Calculated properties

Compound & Space group & System & Functional & Remark & Result & observed \\
\hline
NpPd3 & P63/mmc & - & LDA & - & DOS within ~0.4 eV of E$_{F}$ 2.061 states/eV per atom; near-E$_{F}$ spin polarization 93.56 %; largest local magnetic moment (spin contribution) 3.109 Bohr magnetons & NpPd3 (Pm-3m): ordered moment = 2 μB (for Np, 4.2 K) \\
tetragonal CuBaAs(1 0 0) & I4$_{1}$md & 11.0 Å thick film & PBEsol & - & surface formation energy 0.9 J m-2 & - \\
rhombohedral Bi$_{3}$Y$_{8}$SbTe$_{4}$ & R$\bar{3}$m & Br$_{\mathrm{Te}}$ center (site 1 of 2), 1 of 8 replaced & optB88-vdW & - & DOS within ~0.4 eV of E$_{F}$ 0.479 states/eV per atom & - \\
LaNb2Al4 & I4/mmm & - & r²SCAN & - & ΔH$_{f}$ -0.4 eV atom⁻¹ & - \\
monoclinic PbFeCa$_{2}$O$_{6}$ & P2$_{1}$/c & - & PBEsol & not the ground state; doubtful: the moment doesn't fit the electron count, so bands are partly filled on this k-mesh & DOS within ~0.4 eV of E$_{F}$ 0.341 states/eV per atom; near-E$_{F}$ spin polarization -48.18 %; largest local magnetic moment (spin contribution) 2.143 Bohr magnetons & - \\
tetragonal MoAl$_{2}$O$_{6}$ & P4$_{2}$/mnm & - & r²SCAN & - & ΔH$_{f}$ -2.8 eV atom⁻¹ & - \\
monoclinic B$_{7}$P$_{4}$AsSb$_{2}$ & Cm & V$_{\mathrm{B}}^{0}$ center (site 5 of 7), 28-atom supercell, referenced to the pure elements & LDA & doubtful: it includes the strain energy of another functional's geometry & defect formation energy 1.7 eV & - \\
Ba2NH & R3m & neutral Ba vacancy (site 1 of 2), 28-atom cell, from the pure elements & PBEsol & - & defect formation energy 4.0 eV & - \\
orthorhombic Al$_{2}$Pt$_{3}$La & Cmcm & V$_{\mathrm{La}}^{0}$ center, 24-atom supercell, referenced to the pure elements & HSE06 & doubtful: it includes the strain energy of another functional's geometry & defect formation energy 4.9 eV & - \\
In4GaAs5 & I-4 & - & MACE-MPA-0 (machine-learned potential) & - & lowest zone-center optical phonon frequency (negative if imaginary) 61.88 cm⁻¹ & - \\
orthorhombic Fe$_{3}$MgO$_{5}$ & Cmcm & - & PBEsol & not the ground state & computed energy band gap 0.0 eV & - \\
Mo$_{4}$W$_{4}$Ta & - & film with its surfaces parallel to the (100) planes, about 10 Å thick, orientation given in the ordered crystal's axes, with niobium in place of the outermost molybdenum & HSE06 & - & computed energy band gap 0.0 eV & - \\
MnGa2O4 & C2/m & (110) surface, 14.3 Å film & r²SCAN & not the ground state & largest local magnetic moment (spin contribution) 4.370 Bohr magnetons & - \\
trigonal BiSnCsI$_{6}$ & P$\bar{3}$1c & - & PET-OMAD-S+D3(BJ) (machine-learned potential) & doubtful: it relaxed to a cell whose proportions differ from the given one's by over 8% & atomic volume 45 Å³ per atom & - \\
tetragonal AlGa$_{6}$As$_{7}$ & I$\bar{4}$m2 & S$_{\mathrm{As}}$ center (site 4 of 4), 1 of 14 replaced & r2SCAN+SOC & doubtful: it includes the strain energy of another functional's geometry & substitutional energy 0.5 eV & - \\
monoclinic TaSn$_{2}$TiSe$_{3}$S$_{5}$ & Pm & - & r2SCAN+D3(BJ) & - & mass per unit volume 5.206 g/cm^3; mean nearest-neighbor separation 2.506 Å; cell parameter a 5.957 Å; b lattice parameter 3.572 Å; c-axis length 12.94 Å; conventional unit cell angle β 90.28 ° & - \\
orthorhombic In$_{6}$Mg$_{2}$Sr(1 0 0) & Immm & 8.9 Å thick film & r²SCAN & - & mean nearest-neighbor separation 2.957 Å; height difference between the highest and lowest nuclei in the film 8.033 Å; smallest interatomic separation 2.824 Å & - \\
Nb2WMo3 & Cmmm & neutral W vacancy, 36-atom cell & HSE06 & - & DOS within ~0.4 eV of E$_{F}$ 0.526 states/eV per atom & - \\
monoclinic V$_{3}$NbB$_{4}$ & Cm & - & PBEsol & - & atomic volume 10 Å³ per atom & - \\
trigonal Nb$_{10}$Si$_{6}$C & P$\bar{3}$1m & - & r²SCAN & - & cell parameter a 7.566 Å; c-axis length 5.248 Å & - \\
BeCd3O4 & Pmn21 & In substituting for Cd (site 2 of 2), 1 in 12 & MS-B86bl & doubtful: it includes the strain energy of another functional's geometry & substitutional energy -0.8 eV & - \\
rhombohedral BiYMg$_{2}$O$_{6}$ & R3 & Y$_{\mathrm{Mg}}^{0}$ center (site 1 of 2), 40-atom supercell, referenced to the pure elements & r²SCAN & - & defect formation energy -1.8 eV & - \\
tetragonal Bi$_{9}$La$_{2}$Ca & P4/mmm & - & r2SCAN+D3(BJ) & - & DOS within ~0.4 eV of E$_{F}$ 0.539 states/eV per atom & - \\
monoclinic V$_{2}$Ta$_{2}$C$_{3}$(0 0 1) & C2/m & 14.9 Å thick film & OFR2 & - & DOS within ~0.2 eV of E$_{F}$ 0.521 states/eV per atom & - \\
hexagonal La$_{5}$Sb$_{3}$ & P6$_{3}$/mcm & Ga$_{\mathrm{Sb}}$ center, 1 of 12 replaced & PBEsol & - & cell parameter a 9.422 Å; c-axis length 6.535 Å; average bond length at the dopant site (9 nearest neighbors) 3.316 Å; change in average atomic volume -0.326 % & - \\
monoclinic HfGeO$_{4}$ & C2/c & - & r²SCAN & - & cell parameter a 6.854 Å; b lattice parameter 10.48 Å; c-axis length 4.847 Å & - \\
tetragonal Ti$_{4}$O$_{5}$ & I4/m & Ta$_{\mathrm{Ti}}$ center, with 25% tantalum & HSE06 & - & DOS within ~0.4 eV of E$_{F}$ 0.227 states/eV per atom & - \\
hexagonal Ni$_{3}$GeTe$_{2}$ & P6$_{3}$/mmc & - & rVV10 & - & C33 57.30 GPa; C44 15.56 GPa; Poisson's ratio from the Hill-averaged bulk and shear moduli 0.336 & - \\
rhombohedral TaS$_{2}$ & R$\bar{3}$m & - & SCAN+rVV10 & - & DOS within ~0.4 eV of E$_{F}$ 0.425 states/eV per atom & - \\
rhombohedral Sc$_{2}$SbS(10$\bar{1}$0) & R$\bar{3}$m & 9.9 Å thick film & LDA & - & workfunction 4.1 eV & - \\
PtAl4Si & P4/mmm & neutral Si vacancy, 24-atom cell & PBEsol & - & DOS within ~0.4 eV of E$_{F}$ 0.311 states/eV per atom & - \\
KNbO3 & R-3 & (10-11) surface, 9.1 Å film & HSEsol & - & computed E$_{g}$^dir 5.474 eV & - \\